compound, space group, case, functional, remark, surface energy [J/m²]
PbSe, P63/mmc, "(11-20) surface, 8.4 Å film", sX-LDA, doubtful: it includes the strain energy of another functional's geometry, 0.4
ZnKP (11-20) surface, "P-6m2, hexagonal", 6.0 Å film, GGA-PBEsol, -, 0.6